Calculated properties

With r2SCAN meta-GGA, we obtain for a free-standing wire, 0.95 nm across and running along [001], of titanium aluminide (No. 123) (indices of the four-atom cell, 18 atoms per repeat, as Al9Ti9) (remark: magnetic here, unlike the bulk, perhaps spuriously; a lower magnetic state may have been missed) a largest atomic moment, m_max of 1.32 μ_B, a lowest site magnetic moment (largest moment taken as positive) of -0.24 μ_B and a signed sum of atomic magnetic moments in the 18-atom cell of 5.67 μ_B.

With LAK + Boltzmann transport with a constant mean free path, we obtain for KCu2Se2 (I4/mmm) (r2SCAN structure) (remark: the same calculation in r2SCAN missed its lab check; so anisotropic that a polycrystal's value can lie far from the mean) a 295 K Hall concentration (unsigned, from the mean Hall coefficient) of 1.34 ×10²² cm⁻³ and a μH(295 K) per nm of mean free path of 1.93 cm²/Vs.

Calculations on Ga-O bond cleavage by HCl in aqueous solution in Ga(OH)₂(H₂O)-OZn(OH)(H₂O)₂ (a cluster model for In, Ga, Zn or Sn oxides such as IGZO or ITO) (route starting with metal binding of the new group, in 1 M pre-associated etchant with 3 extra explicit solvent waters) with ωB97M-V/C-PCM//B3LYP-D4 (remark: this method missed its lab check; the metal has fewer neighbors than in many solids, so may react far more easily than its film; the metal may hold too few waters; ωB97M-V's barriers on metals are below measured ones; forms with a further bridge, which can be much lower, were left out) yield a free energy of activation ΔG_act (25 °C, max. rise from reactants or any prior minimum) of 41.4 kJ mol⁻¹ and a base-10 logarithm of the per-bond Eyring rate in s⁻¹ at 25 °C and a pre-associated etchant concentration of 1 mol L⁻¹ of 5.5.

With PBE0-D3(BJ), we obtain for the gas-phase reaction TiCp2(NMe2)2 → TiCp2H(NMe2) + MeN=CH2 an imaginary frequency of the transition state (absolute value) of 252 1/cm, an internuclear distance of the partially broken C-H bond in the activated complex of 1.389 Å, an internuclear distance of the partially broken Ti-N bond in the activated complex of 2.974 Å and a Ti-H distance of the forming bond at the TS of 1.745 Å.

With DFT (PBEsol), we obtain for Ag_5 cluster on bare TaN(100) with a distorted cubic structure of the substrate (lowest-energy 3D or upright configuration) (remark: a soft, vacancy-free slab, unlike the real crystal) a shortest intracluster Ag–Ag distance of 2.68 Å, a shortest interatomic distance to N in the surface of 2.43 Å, a net Bader charge of the cluster of -0.50 e, a net Hirshfeld spin moment of the cluster of 0.0 μ_B and a cluster adhesion energy referenced to the unrelaxed gas-phase cluster in its supported shape (positive means bound) of 5.05 eV.

With r2SCAN+rVV10, we obtain for a supported Mn_6 cluster on bare m-HfO₂(1̄11) (lowest-energy 3D or upright configuration) a shortest intracluster Mn–Mn distance of 2.30 Å, a shortest interatomic distance to O in the surface of 1.93 Å, a net Bader charge of the cluster of 0.86 e, a net Hirshfeld spin moment of the cluster of 3.9 μ_B and a cluster adhesion energy referenced to the unrelaxed gas-phase cluster in its supported shape (positive means bound) of 6.68 eV.

With scalar-relativistic r2SCAN, we obtain for a neutral P atom interacting with a neutral Pb atom in vacuum (lowest potential curve found, separated-atom asymptote set to zero) (remark: not checked against measurements; lacks spin-orbit coupling, which matters here) an interaction potential at an internuclear distance of 1 Å of 146.4 eV, an interaction potential at an internuclear distance of 1.1 Å of 94.74 eV, an interaction potential at an internuclear distance of 1.2 Å of 62.13 eV, an interaction potential at an internuclear distance of 1.3 Å of 40.76 eV, an interaction potential at an internuclear distance of 1.4 Å of 26.35 eV and an interaction potential at an internuclear distance of 1.5 Å of 16.48 eV.

With HSE06 on r2SCAN geometries, we obtain for an In atom (bonded to 6 O; 2.84 Å from the defect) at interstitial H (charge -1; as H on metal; nearest metals In at 1.9 Å, In at 2.0 Å, In at 2.8 Å, In at 2.8 Å and In at 3.1 Å) in amorphous In2O3 (remark: such values missed their lab check, which had only other elements; a learned potential made the glass; usually not the lowest form at this charge; includes a lasting rearrangement of the glass) a ¹¹⁵In NQCC (C_Q) of 322 MHz.

Calculations on the (Hᵢ + Hᵢ) complex in wurtzite aluminum nitride (charge 0, C3v symmetry, local vibrational mode: the 2nd highest of 3, a rattling of H2 mixed with its rotation, which is far from harmonic, 2-fold degenerate) with r2SCAN meta-GGA yield a proportion of the vibrational mode's kinetic energy carried by the other atom of the defect's H pair of 0.91 and a mode kinetic energy fraction on one of the two defect H atoms of 0.05.

Calculations on H at an interstitial site in amorphous In-Zn oxide (In:Zn = 1:5 at. ratio) (averaged across sites, EF at the CBM, relative to half the H₂ energy) with HSE06 (relaxed in HSE06) (remark: a learned potential made the glass; not checked against measurements; some of its traps are shallow in r2SCAN, and may ionise in a larger cell) yield an energy required to form the defect in charge state -1 of 0.81 eV.

Calculations on Si(ads) on the CuAl₂-type Zr₂Si(110) surface (Zr termination) (unreconstructed surface, lowest-energy termination) with DFT (PBEsol) (remark: the same calculation in r2SCAN missed its lab check on pure metals' adatoms; this ideal face wouldn't be stable in equilibrium) yield an activation energy for migration along [001] of 1.12 eV, a diffusion activation energy Q = E_f + Em along [001], stoichiometric crystal at 300 °C of 1.39 eV, a hopping barrier across [001] of 1.12 eV and a Q⊥ (E_f + Em) for diffusion perpendicular to [001], stoichiometric crystal at 300 °C of 1.39 eV.

Calculations on the elementary step *MoI → *Mo + *I on Mo(110) with rev-vdW-DF2 yield a molybdenum-iodine distance in the activated complex (bond being broken) of 4.18 Å, a rigid-slab imaginary frequency at the first-order saddle point, given as a positive number of 42 1/cm, a q_Bader(ads) at the TS of -0.51 e and a zero-point energy correction to the forward activation energy of 0.00 eV.